Computed values

r2SCAN meta-GGA run on MgPdAgGa (F-43m, no. 216), (110) slab, MgPdAgGa termination above MgPdAgGa finished: E_surf = 0.97 J/m²
r2SCAN meta-GGA run on K2MoO3S (C2/m, no. 12), (20-1) slab, K termination above KOS finished: E_surf = 0.17 J/m²
r2SCAN meta-GGA run on Ca2NiO4 (I4/mmm, no. 139), (101) slab, a half-occupied layer of NiO termination above O finished: E_surf = 1.14 J/m²
r2SCAN+rVV10 run on ordered ZnTe0.5Se0.5 (P-4m2, no. 115), (112) slab, Zn2TeSe termination above Zn2TeSe finished: E_surf = 0.46 J/m²
r2SCAN+rVV10 run on ordered In0.75Al0.25Sb (P-43m, no. 215), (210) slab, a half-occupied layer of In termination above Sb finished: E_surf = 0.80 J/m²
r2SCAN+U run on MnNbO4 (C2/m, no. 12), (001) slab, O termination above O and MnO finished: E_surf = 0.46 J/m²
r2SCAN meta-GGA run on ScRh2Ge (I4/mmm, no. 139), (001) slab, a half-occupied layer of Rh termination above ScGe finished: E_surf = 1.88 J/m²
r2SCAN meta-GGA run on Ca5AuZn2 (I4/mcm, no. 140), (001) slab, a half-occupied layer of Au termination above 2 Ca finished: E_surf = 0.66 J/m²
r2SCAN+U+rVV10 run on Sr2FeO3Br (P4/nmm, no. 129), (001) slab, Br termination above Sr finished: E_surf = 0.16 J/m²
r2SCAN meta-GGA run on L21 Ru2FeSi, (111) slab, a half-occupied layer of Si termination above Ru finished: E_surf = 2.96 J/m²
r2SCAN meta-GGA run on K2PdS2 (Immm), (010) surface, ending in S over K2Pd finished: E_surf = 0.60 J/m²
r2SCAN meta-GGA run on orthorhombic BaSi2 (Pnma, no. 62), (100) slab, Ba termination above Si, Ba and 3 Si finished: E_surf = 0.55 J/m²
r2SCAN meta-GGA run on ZrCo2Si2 (I4/mmm), (101) surface, ending in half a plane of Zr over Co finished: E_surf = 2.78 J/m²
r2SCAN meta-GGA run on NiTe2 (Pa-3, no. 205), (100) slab, Te termination above Ni finished: E_surf = 0.37 J/m²
r2SCAN meta-GGA run on KLi3PbO4 (P-1, no. 2), (010) slab, K termination above O finished: E_surf = 0.54 J/m²
r2SCAN meta-GGA run on Yb2Ge2O7 (Fd-3m), (110) surface, ending in half a plane of YbGe over 2 O finished: E_surf = 2.37 J/m²
r2SCAN meta-GGA run on Ti5Ge (Cmmm, no. 65), (110) slab, a half-occupied layer of Ge termination above Ti finished: E_surf = 1.94 J/m²
r2SCAN+rVV10 run on Ba5Fe4S11 (Pmn21, no. 31), (100) slab, S termination above Ba and BaS finished: E_surf = 0.62 J/m²
r2SCAN+rVV10 run on SrHfSb2 (R-3m, no. 166), (10-14) slab, Sb termination above SrHf finished: E_surf = 0.63 J/m²
r2SCAN meta-GGA run on Sr2Zr7O16 (R-3, no. 148), (01-12) slab, a half-occupied layer of ZrO2 termination above O finished: E_surf = 1.52 J/m²
r2SCAN meta-GGA run on NiIr2F9 (P321, no. 150), (0001) slab, a half-occupied layer of F termination above Ir, 3 F and Ni finished: E_surf = 0.67 J/m²
r2SCAN meta-GGA run on Au3In (Pmmn, no. 59), (001) slab, 2 Au termination above AuIn finished: E_surf = 0.60 J/m²
r2SCAN meta-GGA run on Y6MoO12 (R-3, no. 148), (0001) slab, 3 O termination above 3 O and 3 Y finished: E_surf = 0.86 J/m²
r2SCAN+U run on Na2MnP2O7 (P-1), (001) surface, ending in NaO over P finished: E_surf = 0.52 J/m²